Calculated properties

Formula  Symmetry  Method  Remark  ΔH_f [eV atom⁻¹]
Rb3PtVO4  Cmcm  PBE+U  -  -1.65
Cu1 Mg1 O2  Cm  DFT (r2SCAN)  doubtful: it includes the strain energy of another functional's geometry  -1.64
Al1 Ga2 Lu1 O6  Cm  DFT-PBE  -  -2.52
Br6 Cs2 Pb1 Zn1  P4/mmm  DFT-PBEsol  -  -1.35
Bi2 La1 O6 Ti1  R3  DFT-PBE  -  -2.14
C1 Hf1 N1 Ti1  P4/mmm  MS2  -  -1.43
Se1 Sn3 Te3 Zn1  R3m  PET-MAD-S 1.6 (machine-learned potential)  -  -0.27
RuMnO4  Cmmm  rVV10  doubtful: it includes the strain energy of another functional's geometry  -1.56
In3 S1 Te2  P-3m1  WC  doubtful: it includes the strain energy of another functional's geometry  -0.37
Hf1 Nb3 O8  Immm  DFT-PBEsol  -  -2.81
Mo1 Re1 S3 Se1  P3m1  DFT (r2SCAN)  doubtful: it includes the strain energy of another functional's geometry  -0.58
Eu2ZnO3  C2/c  PBE+U  -  -2.62